## ruthenium (0001) surface with an ordered (2×2) oxygen adlayer in hcp hollows at 1/4 monolayer coverage, reaction Ru(tmm)(CO)3 → Ru(tmm)(CO)2* + CO* (Ru(tmm)(CO)3 = tricarbonyl(trimethylenemethane)ruthenium) at a full inhibitor layer of aniline (bound by aniline → C6H6N* + ½ H2; 4.0 per nm²), less one molecule per cell,, 1.76 nm² supercell
r²SCAN+rVV10 results
remark: not checked against measurements; a higher saddle may lie on the way; from a constrained structure, not a true saddle; the top may be a constrained point on the way into the layer
transition-state level, with the zero of energy at the separated reactants: -0.75 eV
transition-state energy difference between the inhibited and uninhibited surfaces (inhibited − uninhibited, each at its best site): 2.07 eV

## 4H-SiC(0001), with one OH on each top Si atom, reaction O-H* + Ru(PhEt)(Et-chd) → O-Ru(PhEt)(Et-chd·H)* (Ru(PhEt)(Et-chd) = (1-ethyl-1,4-cyclohexadiene)(ethylbenzene)ruthenium), 0.98 nm² cell
optB88-vdW//r²SCAN+rVV10 results
remark: not checked against measurements; on the hexagonally stacked one of this polytype's two terraces
adsorbed-product state energy with respect to the isolated reactants: 0.09 eV